Simulation summary

Ba2Bi3 in Immm was studied in GGA-PBEsol, where its net magnetic moment μ equals 0.00 μB per atom.
ThSc4 in Cmmm was studied in r²SCAN, where its net magnetic moment μ equals 0.00 μB per atom.
tetragonal Ca₂AlO₄ in I4/mmm was studied in r²SCAN, where its net magnetic moment μ equals 0.14 μB per atom.
Within r²SCAN, Na2Zn3Al in R-3m is found to have a net magnetic moment μ of 0.00 μB per atom.
Within r²SCAN, W is found to have a net magnetic moment μ of 0.00 μB per atom.
Within r2SCAN+rVV10, CdSeO4 in Pmn21 is found to have a net magnetic moment μ of 0.00 μB per atom.
monoclinic CaC in C2/m was studied in vdW-DF-cx, where its net magnetic moment μ equals 0.00 μB per atom.
tetragonal CaBe₂N₂ in I4/mcm was studied in rev-vdW-DF2, where its net magnetic moment μ equals 0.00 μB per atom.
orthorhombic Cs₂LiNbS₄ in Fddd was studied in r2SCAN+rVV10, where its net magnetic moment μ equals 0.00 μB per atom.
Within r2SCAN+rVV10, rhombohedral InSn₄Te₅ in R3̄m is found to have a net magnetic moment μ of 0.00 μB per atom.
Within rev-vdW-DF2, Bi2Te in P-3m1 is found to have a net magnetic moment μ of 0.00 μB per atom.
hexagonal BaAuSi in P6̄m2 was studied in r²SCAN, where its net magnetic moment μ equals 0.00 μB per atom.